[DFT (PBEsol)] Mg8SeTe7 in Fmm2, -0.75% biaxial strain in the (100) plane: volume = 32.1 Å3/atom
[r2SCAN meta-GGA] Ba2Pt2Pd2Sb3 in I-4m2: elastic constant C33 = 134.7 GPa, elastic constant C44 = 31.38 GPa, polycrystalline Poisson's ratio ν (Hill average) = 0.334, aggregate compressional wave velocity VP = 3.691 km s⁻¹, polycrystalline shear wave velocity = 1.844 km s⁻¹, Debye temperature from elastic constants = 208.9 K
[r2SCAN meta-GGA] Be2Zn3S3Te2 in R3m: mh* (harmonic average over directions) = 0.320 m_e
[DFT (PBEsol)] ferroelectric orthorhombic HfO2, +2.25% shear deformation between [010] and [001]: strain energy per atom = 1.612 meV atom⁻¹, σ_shear = 2.058 GPa
[SevenNet-l3i5 (machine-learned potential)] Hf2MnSe4 in C2/m: B0 = 63 GPa
[r2SCAN meta-GGA] TiSe in Pnma, +0.8% uniaxial strain parallel to [001]: DOS within ~0.2 eV of EF = 0.527 states/eV per atom, strain energy per atom = 0.412 meV atom⁻¹, applied uniaxial stress (σ > 0 for tension) = 1.003 GPa
[DFT (PBEsol)] NbIr3Al2 in P4/mmm: B0 = 261 GPa
[r2SCAN+D3(BJ)] phenanthrene (C14H10): computed minimum direct band gap = 2.986 eV
[CHGNet 0.3.0 (machine-learned potential)] Li2BaCd2Ge2 in R-3m, +2% uniaxial strain parallel to [1-100]: strain energy per atom = 0.629 meV atom⁻¹, applied uniaxial stress (σ > 0 for tension) = 0.424 GPa
[rev-vdW-DF2] Nb2MoWSe8 in Pm, (001) in-plane biaxial strain of +2%, no out-of-plane cell relaxation: reflectance at 589 nm = 40.94 %, optical constant n at 589 nm = 4.383, extinction coefficient k at 589 nm = 0.843, optical constant n at 193 nm = 1.322, extinction coefficient k at 193 nm = 2.104
[r2SCAN+D3(BJ)] C9H9NO2 in P-1, -1.2% (001) biaxial strain (remark: doubtful): mh* (harmonic average over directions) = 7.251 m_e
[r2SCAN meta-GGA] Nb6Cr2Sn in Imm2, +3% biaxial strain in the (001) plane: maximum distance from Nb to its first-shell neighbors = 3.343 Å, out-of-plane strain ε⊥ for the (001) orientation = -2.744 %
[r2SCAN meta-GGA] Zr3Mo3Ge2Si in P-62m: volume = 17.2 Å3/atom
[DFT-LDA] Fe3Ir in P4/mmm: net magnetic moment μ = 2.18 Bohr magnetons per atom
[r2SCAN meta-GGA] AgAuGeO2 in C2/c, on the lattice of AgAuSnO2 (remark: doubtful): mh* (harmonic average over directions) = 0.612 m_e
[DFT (PBEsol)] Cs4SnO4 in C2/m (remark: doubtful): mh* (harmonic average over directions) = 2.559 m_e
[HSE06 hybrid DFT] Sr6IrO in P-31m, +1.6% uniaxial strain along [0001], other dimensions held: DOS within ~0.2 eV of EF = 0.570 states/eV per atom, strain energy per atom = 2.049 meV atom⁻¹, applied uniaxial stress (σ > 0 for tension) = 0.959 GPa
[HSE06 hybrid DFT] CrRh2 in Pnma: formation energy = 0.27 eV atom⁻¹
[DFT-LDA] Zn4STe3 in R3m: formation energy = -0.34 eV atom⁻¹
[r2SCAN meta-GGA] Cs2AgBiCl6 double perovskite in Fm-3m, -1.5% biaxial strain in the (001) plane: electron band mass = 0.38 m_e
[r2SCAN meta-GGA] TiW2Ga3 in Cmmm: B0 = 174 GPa
[HSE12s+SOC] HfZrW4 in F-43m: computed VBM–CBM gap = 0.00 eV
[MS-PBEl] Ba2SrInO in P4/mmm: volume = 32.4 Å3/atom
[PBE+U] CaNi2O4 in P2/c: net magnetic moment μ = 0.29 Bohr magnetons per atom
[PBEsol+DMFT] Co5NiSn6 in Cmmm, same cell size and shape as Co5NiAl6: max. long-lived d moment (PM state) = 0.133 μ_B, instantaneous d-shell moment (maximum over sites) = 1.209 μ_B, quasiparticle mass renormalization = 1.243
[SCAN] Ni3Te4 in R-3m, at a pressure of 20 GPa: DOS within ~0.2 eV of EF = 0.585 states/eV per atom
[PBE0] C26H34N4 in P-1, at a pressure of 2 GPa: computed VBM–CBM gap = 2.92 eV
[HSE06+D3(BJ)] C6H8Al2O4 in P-1 (remark: doubtful): mh* (harmonic average over directions) = 1.153 m_e
[TM] MnN in I4/mmm, -1% (001) biaxial strain: net magnetic moment μ = 0.00 Bohr magnetons per atom
[HSE06 hybrid DFT] V4Co5P5 in I-4: computed VBM–CBM gap = 1.67 eV
[r2SCAN+D3(BJ)] SnRe2S5Te in P3m1: DOS within ~0.2 eV of EF = 0.551 states/eV per atom
[DFT (PBEsol)] RbBiCl6 in R-3m (remark: doubtful): mh* (harmonic average over directions) = 1.675 m_e